{"formula": "Sc5Co4Ga", "sg": "P4/mmm", "case": "(110) surface, 8.8 Å film", "xc": "HSEsol", "remark": "doubtful: it includes the strain energy of another functional's geometry", "surface energy σ [J/m^2]": 1.79}
{"formula": "Mn2Rh3Sb", "sg": "P-3m1", "case": "(10-10) surface, 3.8 Å film", "xc": "SevenNet-0 (machine-learned potential)", "surface energy σ [J/m^2]": 1.81}
{"formula": "orthorhombic Ba2SnBi2 (001)", "sg": "Immm, no. 71", "case": "15.3 Å film", "xc": "mBEEF", "remark": "doubtful: it includes the strain energy of another functional's geometry", "surface energy σ [J/m^2]": 0.64}
{"formula": "Ni2AgSn", "sg": "Ama2", "case": "(100) surface, 6.6 Å film", "xc": "r²SCAN", "surface energy σ [J/m^2]": 1.00}
{"formula": "hexagonal La3PdSn3Ge2 (10-10)", "sg": "P-62m, no. 189", "case": "13.2 Å film", "xc": "r²SCAN", "remark": "doubtful: the reference from which the result counts may be unsound", "surface energy σ [J/m^2]": 0.60}
{"formula": "rhombohedral Sr4Pt2Au (0001)", "sg": "R-3m, no. 166", "case": "8.5 Å film", "xc": "r²SCAN", "surface energy σ [J/m^2]": 0.45}
{"formula": "tetragonal V4N3 (100)", "sg": "I4/mmm, no. 139", "case": "10.1 Å film", "xc": "PET-OMAD-S (machine-learned potential)", "surface energy σ [J/m^2]": 1.30}
{"formula": "rhombohedral Hf2PSe (11-20)", "sg": "R3m, no. 160", "case": "3.6 Å film", "xc": "r²SCAN+rVV10", "remark": "doubtful: it includes the strain energy of another functional's geometry", "surface energy σ [J/m^2]": 1.34}
{"formula": "orthorhombic ZrGa2 (010)", "sg": "Cmmm, no. 65", "case": "6.4 Å film", "xc": "r²SCAN", "surface energy σ [J/m^2]": 1.24}
{"formula": "hexagonal MgAu2Ga (10-10)", "sg": "P63/mmc, no. 194", "case": "7.6 Å film", "xc": "r²SCAN+SOC", "remark": "doubtful: it includes the strain energy of another functional's geometry", "surface energy σ [J/m^2]": 1.27}
{"formula": "tetragonal rubidium hexachlorotellurate(IV) (Rb2TeCl6)", "sg": "I4/m, no. 87", "case": "(101) slab, 17.7 Å film", "xc": "r²SCAN", "surface energy σ [J/m^2]": 0.08}
{"formula": "hexagonal Fe3As (10-10)", "sg": "P63/mmc, no. 194", "case": "4.3 Å film", "xc": "PBEsol+SOC", "surface energy σ [J/m^2]": 1.15}